1. gas-phase reaction Co(Me-amd)2 → Co(Me-amd) + Me-amd, Me-amd: N,N'-dimethylacetamidinato: ωB97M(2)//PBE0-D3(BJ) (remark: not checked against measurements; a ground state's spin is unsure) BDE at 298 K 389.3 kJ mol⁻¹
2. Au3Lu (Pmmn), r²SCAN meta-GGA geometry, axes labelled b, c, a from longest to shortest: LAK resistivity–mean free path product for transport along a, constant-λ approximation 14.3 ×10⁻¹⁶ Ω m², product of bulk resistivity and electron mean free path for current along b, with constant mean free path 12.8 ×10⁻¹⁶ Ω m², resistivity–mean free path product for transport along c, constant-λ approximation 18.1 ×10⁻¹⁶ Ω m², resistivity times electron mean free path (same λ for all states, from the directional mean of the conductivity) 14.7 ×10⁻¹⁶ Ω m²
3. reaction TiH2F2(g) + e⁻ → TiHF2(g) + H⁻(g): r2SCAN-D4//ωB97X-D3(BJ) (remark: not checked against measurements) reaction threshold energy from thermochemistry at 0 K 1.86 eV
4. HfO2 (Pca21), vacancy of Hf, net spin 1 μB at charge -1 and 0 μB at charge -2: DD-r2SCAN + one-dimensional multiphonon theory with HSE06 coupling (remark: from an extrapolated curve; near or past the s-wave limit, so it only shows fast capture; such values missed their lab check badly, and real capture can be far faster) direct nonradiative multiphonon hole capture cross section at T = 300 K, initial charge state -2 2.4e-14 cm²